Computed values

According to r2SCAN, LuMo(PO4)3 (P21/c) has a modulus of elasticity in shear of 39 GPa and an elastic modulus (E) of 93 GPa.
According to r2SCAN, the tetragonal Pa₃LaN₄ (001) surface (P4/nmm, #129) has an electron work function of 2.98 eV.